r²SCAN run on Hf2MnCo5B2 (#127) finished: bare plasma frequency ωpl = 2.63 eV, r.m.s. Fermi speed = 3.27 ×10⁵ m/s, bulk resistivity × electron mean free path = 25.5 ×10⁻¹⁶ Ω m², lowest free-carrier plasma energy = 1.92 eV, maximum plasma frequency = 3.65 eV, best-axis ρλ = 14.7 ×10⁻¹⁶ Ω m²
r²SCAN run on Ti10BSb6 (#162) finished: real part of the relative permittivity at 633 nm = 3.6, imaginary part of the relative permittivity at 633 nm = 18
HSE06 run on Dy2HgO4 (#12) (remark: 4f levels left out) finished: theoretical Eg (direct) = 3.78 eV, theoretical band-gap energy (incl. SOC) = 3.68 eV, theoretical direct gap Eg,dir with spin-orbit coupling included = 3.78 eV
r²SCAN run on Sc4GeSbSe2 (#10) finished: elastic constant C44 = 63.2 GPa, elastic constant C55 = 61.0 GPa, elastic constant C66 = 48.5 GPa, elastic constant C15 = -11.5 GPa, elastic constant C25 = 13.6 GPa, elastic constant C35 = 0.4 GPa